DFT results

DFT (PBE) run on PbS2Se2Sn3, two-dimensional structure (remark: doubtful) finished: valence band maximum below the vacuum level = 4.39 eV